Computed values

With r²SCAN+rVV10, we obtain for corundum-type Ti2O3 in R-3c a formation energy of -3.2 eV/atom. Measurements on it find a formation enthalpy of -1519.8 kJ/mol (298 K). Calculations on Zn2GaAsN4 in I-4 with hybrid DFT (HSE06) yield a formation energy of -0.2 eV/atom. Calculations on Ni3B in Pnma with DFT (r2SCAN) yield a formation energy of -0.2 eV/atom. When it is measured, the formation enthalpy is -88.9 kJ/mol (orthorhombic, 298 K). Calculations on YAsO3 in Pnma with hybrid DFT (HSE06) yield a formation energy of -2.5 eV/atom. Calculations on V2Pt3 in I4/mmm with DFT (r2SCAN) yield a formation energy of -0.6 eV/atom. Calculations on La3Pd20Si6 in Fm-3m with DFT (r2SCAN) yield a formation energy of -0.8 eV/atom. Calculations on PaGe3 in Pm-3m with r²SCAN+rVV10 yield a formation energy of -0.4 eV/atom. Calculations on skutterudite NiSb3 with DFT (r2SCAN) yield a formation energy of -0.1 eV/atom. Calculations on Ba3Al5 in P63/mmc with DFT (r2SCAN) yield a formation energy of -0.3 eV/atom. Calculations on Y2Pt2In in P4/mbm with DFT (r2SCAN) yield a formation energy of -1.2 eV/atom. With DFT (r2SCAN), we obtain for NdIrGe in Pnma a formation energy of -0.9 eV/atom. Calculations on PtN in F-43m with DFT (r2SCAN) yield a formation energy of 1.2 eV/atom. With hybrid DFT (HSE06), we obtain for CuCd2InS4 in Cm a formation energy of -0.7 eV/atom. Calculations on BaSn3O4 in R-3m with DFT (r2SCAN) yield a formation energy of -1.7 eV/atom. Calculations on Zr2Ti2GaC3 in P63/mmc with DFT (r2SCAN) yield a formation energy of -0.9 eV/atom. Calculations on Mg2HgZnS4 in I-42m with r²SCAN+rVV10 yield a formation energy of -1.1 eV/atom. With DFT (r2SCAN), we obtain for LaVO4 in I41/a a formation energy of -3.3 eV/atom. With DFT (r2SCAN), we obtain for Ta2TcOs in Fm-3m a formation energy of -0.5 eV/atom. Calculations on Ba4Nb2O9 in P63/m with hybrid DFT (HSE06) yield a formation energy of -3.0 eV/atom. Calculations on Zr3TiO8 in I-42m with r²SCAN+rVV10 yield a formation energy of -3.7 eV/atom. With DFT (PBEsol), we obtain for LiPd7As2 in I4/mmm a formation energy of -0.4 eV/atom. Calculations on Ti3TaN in Pm-3m with DFT (r2SCAN) yield a formation energy of -0.8 eV/atom. Calculations on LuBi12Sc11O48 in C2 with r²SCANh yield a formation energy of -2.1 eV/atom. With r²SCANh, we obtain for La7InAl7SbO24 in P1 a formation energy of -3.3 eV/atom. Calculations on BaSrMgWO6 in F-43m with DFT (r2SCAN) yield a formation energy of -3.0 eV/atom. With r²SCAN+rVV10, we obtain for CsSbSe2 in P-1 a formation energy of -0.8 eV/atom. With DFT (r2SCAN), we obtain for TiWSi in P-62m a formation energy of -0.5 eV/atom. With DFT (r2SCAN), we obtain for Ta8Nb3W2 in P-1 a formation energy of 0.0 eV/atom. With DFT (r2SCAN), we obtain for Hf4CuN2 in P63/mmc a formation energy of -1.1 eV/atom. With r²SCAN+rVV10, we obtain for Ca3MoO6 in R3 a formation energy of -3.0 eV/atom. Calculations on CaAs2P in P-1 with DFT (r2SCAN) yield a formation energy of -0.7 eV/atom. Calculations on RbNb3O6(TeO3)2 in Pbcm with DFT (r2SCAN) yield a formation energy of -2.3 eV/atom.